Simulation summary

According to vdW-DF3-opt2, RbLiBr2 (space group Immm) has a calculated band gap of 4.04 eV.